First-principles data

monoclinic C6H16Br4N2Pb in P21/c by r²SCAN+rVV10 shifted to the HSE06 gap → index of refraction at 589 nm approximately perpendicular to the bc-plane 1.85, RI at 589 nm (along b) 1.88, 589 nm refractive index for polarization 3° off the c-axis 1.91
tetragonal Li2U3V2O15 in I41/amd by r²SCAN shifted to the HSE06 gap+SOC → ordinary-ray index of refraction at a wavelength of 589 nm 1.96, refractive index n in the crystallographic c direction at λ = 589 nm 2.06
triclinic C22H16N2 in P-1 by r²SCAN+rVV10 shifted to the HSE06 gap → 589 nm refractive index for polarization 51° off the c-axis 1.57, n (λ = 589 nm, E at 33° to a) 1.85, n(589 nm) at 28° from the b axis 2.52
C7H12Cl2O in P-1 by r²SCAN+rVV10 shifted to the HSE06 gap → n(589 nm) at 40° from the b axis 1.57, n (λ = 589 nm, E at 44° to a) 1.63, n (λ = 589 nm, E at 49° to a) 1.65
orthorhombic CaMgSe2 in Cmcm by r²SCAN+rVV10 shifted to the HSE06 gap → refractive index na at 589 nm 2.35, RI at 589 nm (along b) 2.39, refractive index n in the crystallographic c direction at λ = 589 nm 2.45
rhombohedral Li4FeH6 in R-3c by r²SCAN shifted to the HSE06 gap → ordinary-ray index of refraction at a wavelength of 589 nm 1.93, refractive index n in the crystallographic c direction at λ = 589 nm 1.95
Ag(NH3)Br in P21/m by r²SCAN+rVV10 shifted to the HSE06 gap → RI at 589 nm (along b) 1.93, 589 nm refractive index for polarization 6° off the c-axis 1.94, index of refraction at 589 nm approximately perpendicular to the bc-plane 1.97
VO(HPO4)·2H2O in P21/c by r²SCAN+U+rVV10 shifted to the HSE06 gap → n (λ = 589 nm, E at 24° to a) 1.63, 589 nm refractive index for polarization 29° off the c-axis 1.69, RI at 589 nm (along b) 1.87
orthorhombic KTbCr2O8 in P212121 by r²SCAN shifted to the HSE06 gap → refractive index na at 589 nm 2.13, RI at 589 nm (along b) 2.13, refractive index n in the crystallographic c direction at λ = 589 nm 2.09
rhombohedral Cs3Na3CdCl8 in R-3m by r²SCAN+rVV10 shifted to the HSE06 gap → ordinary-ray index of refraction at a wavelength of 589 nm 1.64, refractive index n in the crystallographic c direction at λ = 589 nm 1.65
orthorhombic Mg3PN in Pnma by r²SCAN shifted to the HSE06 gap → refractive index na at 589 nm 2.98, RI at 589 nm (along b) 2.97, refractive index n in the crystallographic c direction at λ = 589 nm 2.96
Cu2ZnF6 in Pnnm by r²SCAN shifted to the HSE06 gap → refractive index na at 589 nm 1.53, RI at 589 nm (along b) 1.56, refractive index n in the crystallographic c direction at λ = 589 nm 1.58
orthorhombic Li2USe3 in Cmmm by r²SCAN shifted to the HSE06 gap → refractive index na at 589 nm 2.52, RI at 589 nm (along b) 2.30, refractive index n in the crystallographic c direction at λ = 589 nm 2.53
orthorhombic BaSrGa4O8 in Imm2 by r²SCAN shifted to the HSE06 gap → refractive index na at 589 nm 1.77, RI at 589 nm (along b) 1.80, refractive index n in the crystallographic c direction at λ = 589 nm 1.79
monoclinic Np(SeO3)2 in P21/c by r²SCAN shifted to the HSE06 gap → n(589 nm) nearly ⊥ ab 1.93, RI at 589 nm (along b) 2.02, n (λ = 589 nm, E at 8° to a) 2.02
tetragonal FrLiCdSe2 in I-4m2 by r²SCAN+rVV10 shifted to the HSE06 gap → ordinary-ray index of refraction at a wavelength of 589 nm 2.40, refractive index n in the crystallographic c direction at λ = 589 nm 2.35
monoclinic C16H16N2O2S2 in C2/c by r²SCAN+rVV10 shifted to the HSE06 gap → RI at 589 nm (along b) 1.76, n(589 nm) nearly ⊥ ab 1.80, n (λ = 589 nm, E at 7° to a) 1.93
CsNiPdF6 in C2 by r²SCAN+U shifted to the HSE06 gap → 589 nm refractive index for polarization 15° off the c-axis 1.54, n (λ = 589 nm, E at 16° to a) 1.60, RI at 589 nm (along b) 1.63
Li6Ru2O7 in P-1 by r²SCAN shifted to the HSE06 gap → n(589 nm) at 3° from the b axis 0.41, index of refraction at 589 nm approximately perpendicular to the bc-plane 0.74, 589 nm refractive index for polarization 5° off the c-axis 2.14
monoclinic Tm3U2O10 in C2/m by r²SCAN+U shifted to the HSE06 gap → 589 nm refractive index for polarization 56° off the c-axis 1.93, RI at 589 nm (along b) 2.11, n (λ = 589 nm, E at 13° to a) 2.40
CuSeO4 in C2/c by r²SCAN shifted to the HSE06 gap → RI at 589 nm (along b) 1.70, 589 nm refractive index for polarization 41° off the c-axis 1.79, n (λ = 589 nm, E at 35° to a) 1.84
La2O2Te in P63/mmc by r²SCAN shifted to the HSE06 gap → ordinary-ray index of refraction at a wavelength of 589 nm 2.55, refractive index n in the crystallographic c direction at λ = 589 nm 2.64
monoclinic Pb3Te2I2 in C2/m by r²SCAN+rVV10 shifted to the HSE06 gap → 589 nm refractive index for polarization 22° off the c-axis 3.60, n (λ = 589 nm, E at 13° to a) 4.61, RI at 589 nm (along b) 5.55
rhombohedral Cs2SrU3Se8 in R3m by r²SCAN+rVV10 shifted to the HSE06 gap → ordinary-ray index of refraction at a wavelength of 589 nm 2.74, refractive index n in the crystallographic c direction at λ = 589 nm 1.98